{"compound": "CdHgTe2", "space_group": "P-4m2", "method": "r2SCAN", "bulk modulus [GPa]": 40}
{"compound": "HgZn2Te3", "space_group": "Cc", "method": "HSE06", "calculated least direct gap [eV]": 1.44, "calculated band gap with spin-orbit coupling [eV]": 1.13}
{"compound": "Al2CS", "space_group": "I-42d", "system": "bands: hse06, direction: fastest, kelvin: 300, field: 100, length: 50", "method": "ensemble Monte Carlo (on r²SCAN's valleys corrected by HSE06)", "maximum drift velocity of electrons [10⁷ cm/s]": 2.20, "field at which electrons reach 90% of their maximum velocity [kV/cm]": 120, "fall of the electrons' velocity between the field of its maximum and twice that field [%]": 15, "drift velocity of electrons at 100 kV/cm [10⁷ cm/s]": 1.88, "mean energy of electrons at 100 kV/cm [eV]": 0.109, "mean velocity of electrons over their first 50 nm at 100 kV/cm [10⁷ cm/s]": 1.74}
{"compound": "HgGa2Se2", "space_group": "R-3m", "method": "HSE06", "calculated band gap [eV]": 1.70}
{"compound": "Mo2Zn3O9", "space_group": "P21/m", "system": "(010) face", "method": "r²SCAN+rVV10", "surface energy [J/m2]": 0.64}
{"compound": "Al2SiTe", "space_group": "I-42d", "method": "r2SCAN", "electronic permittivity by r2SCAN": 9.71}
{"compound": "CaYAl4", "space_group": "F-43m", "method": "r2SCAN", "magnetic moment [μB/atom]": 0.00}
{"compound": "Hf2Se", "space_group": "P4/nmm", "method": "r²SCAN+rVV10", "bulk modulus [GPa]": 105}
{"compound": "GaBiO3", "space_group": "Pnma", "method": "r²SCAN+U+rVV10", "volume [Å³/atom]": 11.6}
{"compound": "RhGeTe4", "space_group": "C2/m", "system": "scheme: MBD-FI, parts: layers", "method": "HSE06+MBD-FI (on r²SCAN+rVV10's structures, with its gain from restacking)", "exfoliation energy in HSE06+MBD-FI [meV/Å²]": 30.33}
{"compound": "Ir8As23S", "space_group": "Pm", "method": "r2SCAN", "volume [Å³/atom]": 19.3}
{"compound": "PtSbTe", "space_group": "P213", "system": "(100) surface", "method": "r2SCAN", "surface energy [J/m2]": 0.39}
{"compound": "Ta3NaN5", "space_group": "Cmcm", "system": "(043) face", "method": "r2SCAN", "work function [eV]": 3.16}
{"compound": "MgTeO4", "space_group": "P2/c", "system": "(10-1) surface", "method": "r2SCAN", "surface energy [J/m2]": 1.14}
{"compound": "A-site-ordered perovskite Ru4Cu3SrO12", "method": "r2SCAN", "formation energy [eV/atom]": -1.28}
{"compound": "Ca2SbH", "space_group": "P4/nmm", "method": "r2SCAN", "shear modulus [GPa]": 34, "Young's modulus [GPa]": 81}
{"compound": "ScNiGa", "space_group": "C2/m", "method": "r2SCAN", "elongation of the equilibrium shape": 1.07, "flatness of the equilibrium shape": 1.201, "share of the equilibrium shape on its main form of face [%]": 26, "mean surface energy of the equilibrium shape [J/m²]": 1.47, "formation energy of a 5 nm particle [eV per atom]": -0.439, "sphericity of the equilibrium shape": 0.93}
{"compound": "full-Heusler Pd2MgSb", "system": "face: (1 1 1), rich: Sb", "method": "r²SCAN+rVV10", "surface energy of the lowest termination of (111) where Sb is richest [J/m²]": 0.70, "work function of the lowest termination of (111) where Sb is richest [eV]": 4.96}
{"compound": "GeTe2O6", "space_group": "P21/c", "method": "HSE06+D3", "calculated least direct gap [eV]": 5.43, "calculated band gap with spin-orbit coupling [eV]": 5.23, "density [g/cm³]": 5.39, "energy above competing phases [meV/atom]": 14}
{"compound": "Ti2AlO5", "space_group": "Cmcm", "system": "(110) face", "method": "r2SCAN", "ionization potential [eV]": 3.86}
{"compound": "La2C3N6", "space_group": "C2/c", "method": "DD-RSH-CAM with spin-orbit coupling", "calculated band gap [eV]": 4.75}
{"compound": "SnLaO", "space_group": "P4/nmm", "method": "r2SCAN", "formation energy [eV/atom]": -2.37}
{"compound": "Cu3P2O8", "space_group": "P-1", "method": "r2SCAN", "bulk modulus [GPa]": 76}
{"compound": "GaPd2Gd", "space_group": "Pnma", "system": "(101) face", "method": "r2SCAN", "work function [eV]": 3.08}